Computed values

Q: What does LAK give for MgCu2-type Be₂Ti (pressure: 9 GPa)?
A: The net magnetic moment is 0.40 μB/atom.

Q: What does DFT-r2SCAN give for orthorhombic potassium sodium iron fluoride KNaFeF₄ [Amm2, orthorhombic]?
A: The net magnetic moment is 0.00 μB/atom.

Task: estimate the optB88-vdW result for cubic Ag-Co-Sn compound Ag₂CoSn [F4̄3m, cubic].
Answer: net magnetic moment 0.20 μB/atom

Q: What does DFT-PBEsol give for CoAg [P-6m2] (-3% uniaxial strain along [11-20])?
A: The net magnetic moment is 0.88 μB/atom.